intermetallic Ir4Ni5 (I4/mmm), v_Ir[0], 27-atom cell, Ni-rich by r²SCAN → E_f 2.1 eV
BaYCuSe3 (Cmcm), P substituting for Se (4-fold site), 1 in 18 by GGA-PBEsol → calculated widest band gap in the vicinity of the Fermi level 0.739 eV, calculated energy of the lowest unoccupied state relative to the highest occupied state 0.000 eV
Sn3Ge2Si (Pmm2), P_Si (site 1 of 2), 1 in 4 by r²SCAN → ΔE_sub 0.2 eV
MgNa4Si2Se6 (C2), P_Si, 1 in 4 by r²SCAN → ΔE_sub 2.1 eV
V2Ru3 (I4/mmm) by r²SCAN → cell parameter a 2.984 Å, unit cell dimension c 15.25 Å
cobalt aluminum silicide (Co2AlSi) (P4/mmm) by GGA-PBEsol → θD from the mean sound velocity 603.1 K
intermetallic Y5Cu4Ga(110) (P4/mmm), 7.3 Å film by DFT-LDA → density of electronic states g(E) within roughly 0.2 eV on either side of the Fermi level 0.895 states/eV per atom
Al3InAs2Sb2 (Cm), Ga_In, 1 in 4 by r2SCAN+rVV10 (remark: doubtful: it includes the strain energy of another functional's geometry) → ΔE_sub -0.1 eV
intermetallic LaCuIn(10-10) (P-62m), 12.9 Å film by BEEF-vdW → density of electronic states g(E) within roughly 0.2 eV on either side of the Fermi level 0.828 states/eV per atom
Ti3SiO (Cmcm), F_O, 1 in 6 by SevenNet-0 (machine-learned potential) → ΔE_sub 1.4 eV
zircon-type lutetium vanadate (I41/amd), W_Lu, 1 in 6 by r²SCAN → total magnetization of the cell 3 μB
Sr2PdAg (P21/m), (010) surface, 6.9 Å film by r²SCAN → WF 2.8 eV
NiGeO3 (R-3), (11-20) surface, 4.9 Å film by HSE03 → calculated electronic band gap 2.9 eV
intermetallic CoNiCu5 (C2/c) by EAM (force field) → compression modulus 129 GPa
intermetallic Pt4Cu3Al3(11-20) (P3m1), 4.2 Å film by HSE (remark: doubtful) → density of electronic states g(E) within roughly 0.2 eV on either side of the Fermi level 0.261 states/eV per atom
Ta2Co (I4/mcm), Pb substituting for Co, 1 in 8 by vdW-DF-cx → density of electronic states g(E) within roughly 0.4 eV on either side of the Fermi level 0.950 states/eV per atom
rubidium mercury oxide (Rb2HgO2) (I4/mmm), (110) facet, 8.7 Å film by r2SCAN+D4 → IP 4.0 eV
intermetallic Ir5RhAl6(010) (Cmmm), 12.7 Å film by MS0 → calculated electronic band gap 0.0 eV
barium lanthanum oxide (BaLa2O2) (I4/mmm), (100) facet, 8.3 Å film by GGA-PBEsol → WF 2.4 eV
aluminum zirconium tantalum oxide (AlZrTaO6) (P42nm), (100) facet, 9.3 Å film by GGA-PBEsol → CBM depth below vacuum 4.6 eV
intermetallic Y3Cu(110) (P4/mmm), 12.2 Å film by LDA (VWN) → density of electronic states g(E) within roughly 0.2 eV on either side of the Fermi level 1.600 states/eV per atom
Hf5Si4 (P-31m), neutral O interstitial, 54-atom cell by rMS-RPBEl → density of electronic states g(E) within roughly 0.4 eV on either side of the Fermi level 0.431 states/eV per atom
Cs2GeI4 (I4/mmm), I_Ge[0], 35-atom cell by vdW-DF-cx (remark: doubtful: the moment doesn't fit the electron count, so bands are partly filled on this k-mesh) → total magnetization of the cell 1.368 μB, max. atomic spin moment ms 0.450 μB
Sr3Al2Sn2 (Immm), (100) surface, 4.5 Å film by HSE → density of electronic states g(E) within roughly 0.2 eV on either side of the Fermi level 1.090 states/eV per atom